PBEsol gives the (001) surface of molybdenum zinc nitride Mo3Zn2N (P4132) (6.7 Å slab) a surface energy of 2.70 J/m².
HSE06 gives the (110) surface of Y-Hf-Rh compound Y4HfRh5 (P4/mmm) (9.4 Å slab) (remark: doubtful: it includes the strain energy of another functional's geometry) a surface energy of 1.38 J/m².
r2SCAN gives the (101) surface of Nb-Pd compound Nb2Pd (I4/mcm) (4.0 Å slab) a surface energy of 2.05 J/m².
PBEsol predicts that the (110) surface of platinum nickel antimonide PtNiSb4 (P2/m) (12.6 Å slab) has a surface energy of 0.74 J/m².
r2SCAN+rVV10 predicts that the (10-11) surface of hafnium cobalt silicide HfCo6Si6 (P6/mmm) (7.3 Å slab) has a surface energy of 2.46 J/m².
r2SCAN+rVV10 predicts that the (11-20) surface of potassium iridium fluoride KIrF6 (R-3m) (7.6 Å slab) has a surface energy of 0.19 J/m².
PBEsol predicts that the (100) surface of beryllium cadmium selenide BeCdSe2 (Pna21) (6.7 Å slab) has a surface energy of 0.38 J/m².
r2SCAN+SOC gives the (100) surface of Co-Pt compound Co3Pt (I4/mmm) (3.6 Å slab) (remark: doubtful: it includes the strain energy of another functional's geometry) a surface energy of 2.21 J/m².
PBEsol predicts that the (10-10) surface of scandium hafnium nitride Sc2Hf3N4 (P-3m1) (11.0 Å slab) has a surface energy of 2.90 J/m².
PBEsol gives the (001) surface of Pd5Al2 (C2/c) (3.6 Å film) a surface energy of 1.82 J/m².
PBEsol predicts that the (001) surface of Nb2W (I4/mmm) (14.6 Å film) has a surface energy of 2.81 J/m².
r2SCAN predicts that BaAu2GeTe4(010) surface (I222) (11.9 Å slab) has a surface energy of 0.16 J/m².
PBEsol gives the (10-10) surface of Y-Rh-Pd-In compound Y3Rh2PdIn3 (P-62m) (12.9 Å slab) a surface energy of 1.43 J/m².
PBEsol gives the (110) surface of MgLa2Zn (P4/mmm) (5.3 Å film) a surface energy of 0.90 J/m².
r2SCAN gives the (001) surface of Fe-Ir compound Fe2Ir (Cmcm) (10.1 Å slab) (remark: not the ground state; doubtful: it includes the strain energy of another functional's geometry) a surface energy of 1.29 J/m².
HSE06 gives the (001) surface of Y-Co compound Y3Co (Pnma) (6.2 Å slab) (remark: doubtful: it includes the strain energy of another functional's geometry) a surface energy of 1.05 J/m².